Calculated properties

Q: What does DFT (r2SCAN) give for Pt2RhSn (P4/mmm, no. 123)?
A: The Re(ε) at 633 nm is -3.3 and the dielectric loss factor ε″ at 633 nm wavelength is 38.

Task: estimate the DFT (r2SCAN) result for Y2SiB3 (Fmmm, no. 69).
Answer: Re(ε) at 633 nm 9.4 and dielectric loss factor ε″ at 633 nm wavelength 12

Task: estimate the DFT (r2SCAN) result for BaZn13 (Fm-3c).
Answer: Re(ε) at 633 nm -8.4 and dielectric loss factor ε″ at 633 nm wavelength 39

Q: What does DFT (r2SCAN) give for ScZnGa (P6_3mc, no. 186)?
A: The Re(ε) at 633 nm is -4.0 and the dielectric loss factor ε″ at 633 nm wavelength is 21.

Q: What does DFT (r2SCAN) give for Ta2WCr (Fm-3m)?
A: The Re(ε) at 633 nm is 4.1 and the dielectric loss factor ε″ at 633 nm wavelength is 21.

Q: What does DFT (r2SCAN) give for LaYGaAl (F-43m)?
A: The Re(ε) at 633 nm is -5.8 and the dielectric loss factor ε″ at 633 nm wavelength is 28.

Task: estimate the DFT (r2SCAN) result for Ta3SiC2 (P6_3/mmc, no. 194).
Answer: Re(ε) at 633 nm -3.7 and dielectric loss factor ε″ at 633 nm wavelength 22

Q: What does DFT (r2SCAN) give for YPd2Au3 (Imm2, no. 44)?
A: The Re(ε) at 633 nm is -5.7 and the dielectric loss factor ε″ at 633 nm wavelength is 24.